Formula  Case  Method  Remark  Result
the reaction BH3* → BH2* + H* on Mo(110) precovered with 5.3 Cl per nm²  1.12 nm² cell  harmonic transition-state theory on optB88-vdW//rev-vdW-DF2  the same calculation in rev-vdW-DF2 missed its lab check on clean surfaces' barriers  200 °C forward rate constant, log10(k/s⁻¹) 10.8; 300 °C forward rate constant, log10(k/s⁻¹) 11.3; 400 °C forward rate constant, log10(k/s⁻¹) 11.7
surface reaction RuF5(ads) + Al(ads) → RuF4(ads) + AlF(ads) on Ru(0001)  -  harmonic transition-state theory on RPBE//rev-vdW-DF2  further bonds break past the saddle  log10 of the forward rate constant in s⁻¹ at 200 °C, per site at unit coverages 11.1; log10 of the forward rate constant in s⁻¹ at 300 °C, per site at unit coverages 11.3; log10 of the forward rate constant in s⁻¹ at 400 °C, per site at unit coverages 11.5; log10 k_b (s⁻¹ per site, unit coverages) at 300 °C -8.8